Calculated properties

Q: What does PET-MAD-S 1.6 (machine-learned potential) give for Sn3Si6C [Imm2]?
A: The modulus of rigidity (Hill average) is 42.53 GPa, the aggregate Young's modulus Y (VRH) is 108.0 GPa, the isotropic Poisson ratio (VRH) is 0.269, the Vickers hardness (empirical model) is 6.422 GPa, the longitudinal acoustic velocity (polycrystalline average) is 5.728 km s⁻¹ and the transverse wave speed c_T in a polycrystalline solid is 3.218 km s⁻¹.

Task: estimate the r²SCAN result for AlNbZrC [P63mc].
Answer: near-Fermi-level density of states (DOS, window half-width ≈ 0.4 eV) 0.337 states/eV per atom

Q: What does r²SCAN give for YCa2SrSe4 [P2/m]?
A: The near-Fermi-level density of states (DOS, window half-width ≈ 0.4 eV) is 0.271 states/eV per atom.

Task: estimate the r²SCAN result for TiLaO3(100) surface [C2/m] (13.1 Å thick layer).
Answer: average nearest-neighbor distance 2.012 Å, film thickness t from the outermost nuclear positions 11.19 Å and minimum distance between any two atoms 1.846 Å

Q: What does GGA-PBEsol give for a (001)-oriented slab of AlCu3Ag2 (thickness t ≈ 13 Å (ordered-cell indices), Pt substitution at the outermost Ag sites)?
A: The near-Fermi-level density of states (DOS, window half-width ≈ 0.2 eV) is 0.374 states/eV per atom.

Task: estimate the rVV10 result for In4SeS7 [Cm].
Answer: modulus of rigidity (Hill average) 14.90 GPa, aggregate Young's modulus Y (VRH) 39.52 GPa, maximum zone-centre phonon frequency ω_max of the modelled cell 452.0 cm^-1, mixing energy relative to InSe2 and InS2 in the C2/m structure 7.029 meV per atom and isotropic Poisson ratio (VRH) 0.326

Q: What does HSE give for PdHfSi2(010) surface [Pmc21] (13.9 Å thick layer) (remark: doubtful: it includes the strain energy of another functional's geometry)?
A: The surface energy is 2.6 J/m^2.

Q: What does HSE give for neutral N at an interstitial site (N_i) in TiZrCSe [P-6m2] (relative to the pure elements, supercell of 32 atoms) (remark: doubtful: it includes the strain energy of another functional's geometry)?
A: The energy of formation is 1.7 eV.